r2SCAN+rVV10 run on Ag1 Se3 Te1 in C2/m, No. 12 finished: reflectance dip wavelength = 660 nm, reflectivity at the dip = 32 %
r2SCAN+rVV10 run on Mn1 S4 V1 in C2/m, No. 12 finished: reflectance dip wavelength = 400 nm, reflectivity at the dip = 33 %